First-principles data

| Formula | Symmetry | Case | Functional | Remark | Formation energy relative to that of C's most stable site (extreme Al-rich limit, where a native defect costs no energy) [eV] | Formation energy relative to that of C's most stable site (extreme Lu-rich limit, where a native defect costs no energy) [eV] | Formation energy relative to that of C's most stable site (chemical potentials midway between their two extremes) [eV] |
|---|---|---|---|---|---|---|---|
| LuAl$_{3}$ | Pm-3m, #221 | C-vacancy pair ($\mathrm{C_{i}}$–$\mathrm{Va_{Al}}$) | r²SCAN | not checked against measurements | 1.61 | 0.60 | 1.10 |